Compound & Symmetry & Functional & Log moment slope with log volume & Hydrostatic bulk modulus [GPa] \\
\hline
Fe$_2$CoB$_2$ & Immm & r²SCAN & 1.17 & 239 \\
MnGa & R$\bar{3}$m & r²SCAN & 0.97 & 80.8 \\
BaCrN$_2$ & Cmce & r²SCAN & 0.99 & 87.3 \\
Cr3AlC & Pm-3m & r²SCAN & 1.27 & 156 \\
ScHf$_2$Co$_9$ & R$\bar{3}$m & r²SCAN & 1.19 & 167 \\
Fe$_2$Ga$_9$ & P2$_1$/c & r²SCAN & 3.48 & 76.9 \\
Pd5Au2Ga & I4/mmm & r²SCAN & 3.86 & 171 \\
La$_2$AlSn & P2$_1$/m & r²SCAN & 0.12 & 55.3 \\
La$_2$Sc$_4$Ge$_3$O$_2$ & I4/mmm & r²SCAN & 0.87 & 88.4 \\
Ti$_6$CoRh & I4/mmm & r²SCAN & 3.21 & 138 \\
GdCo2Ge2 & I4/mmm & r²SCAN & 0.10 & 135 \\
Mn$_3$GeC & Pm$\bar{3}$m & r²SCAN & 1.00 & 99.3 \\
Co$_3$Ru & P$\bar{6}$m2 & r²SCAN & 0.71 & 242 \\
La$_5$ScMg$_2$ & I4/mmm & r²SCAN & 6.95 & 31.5 \\
Ni9CuSb2 & P4/mmm & r²SCAN & 2.05 & 190 \\
AgBiCuO$_4$ & Imma & r²SCAN & 0.05 & 102 \\